At the rev-vdW-DF2 level, AsP2S6 (P-31m) shows a bulk modulus K of 40 GPa.